DFT results

## gas-phase abstraction Ti(N(CH3)2)2Cl2 + SiH3 → Ti(N(CH3)2)2Cl + SiH3Cl
PW6B95-D3(BJ)//ωB97X-D3(BJ) results
remark: the same calculation in ωB97M-V missed its lab check on activation energies
H(TS) − H(separated reactants) at 298 K on the doublet (S = 1/2) surface: -8.9 kJ mol⁻¹

## the gas-phase ligand exchange MoO2Cl2 + GeH4 → MoH(O)2Cl + GeH3Cl
PBE0-D3(BJ)//ωB97X-D3(BJ) results
remark: not checked against measurements
ΔH‡ (298 K, singlet path, vs. separated reactants): 112.8 kJ mol⁻¹